DFT results

Crystal & System & Functional & Remark & E − E(F on surface) [eV] \\
\hline
subsurface F_i beneath Al/Ru-terminated RuAl(110) & 4 F* per cell, areal density 5.3 nm⁻², weakest-binding one moved to its minimum-energy site 2.15–4.3 Å under the surface, other F* staying adsorbed & RPBE on rescaled rev-vdW-DF2 geometries & the same calculation in rev-vdW-DF2 missed its lab check on pure metals; metastable, as a structure with a displaced host atom lies over 1 eV lower & 3.89 \\